## HfO2 [Pca21], S migration by the vacancy mechanism, path: the lowest for long-range travel along one line, on O's site, paired with a vacancy of O, charge 0
HSE06 results
remark: not checked against measurements
migration barrier: 2.90 eV